monoclinic S6 Sn1 Sr1 Zr2 (space group P21/m, monoclinic) / r²SCAN / E_f: -1.66 eV atom⁻¹
monoclinic Cs3 O4 P1 (space group P21/m, monoclinic) / GGA-PBE / E_f: -2.12 eV atom⁻¹ [experiment: Cs3 O4 P1 (Pnma): formation enthalpy = -1909 kJ/mol (298 K)]
tetragonal Bi1 F1 O1 (space group P4/nmm, tetragonal) / GGA-PBE / E_f: -1.65 eV atom⁻¹
rhombohedral Mn6 O12 W1 (space group R-3, rhombohedral) / r2SCAN+U / E_f: -2.00 eV atom⁻¹
monoclinic K2 O12 Se1 Ti6 (space group C2/m, monoclinic) / r2SCAN+rVV10 / E_f: -3.08 eV atom⁻¹
orthorhombic Ca1 Cr1 Na2 O4 (space group Pmn21, orthorhombic) / r2SCAN+U / E_f: -2.28 eV atom⁻¹
triclinic Ba1 C6 Cd1 N6 Sr1 (space group P1, triclinic) / r²SCAN / E_f: -0.17 eV atom⁻¹
CaAlF5 (space group P21/c) / r²SCAN / E_f: -4.02 eV atom⁻¹
rhombohedral Ge1 Mg2 Ni3 (space group R-3m, rhombohedral) / r²SCAN / E_f: -0.35 eV atom⁻¹
monoclinic Br1 I5 La2 (space group Pm, monoclinic) / r2SCAN+rVV10 / E_f: -1.84 eV atom⁻¹
MoTeSe (space group P21/m) / r2SCAN+D4 / E_f: -0.51 eV atom⁻¹
hexagonal B2 In1 Ti2 (space group P-6m2, hexagonal) / GGA-PBE / E_f: -0.74 eV atom⁻¹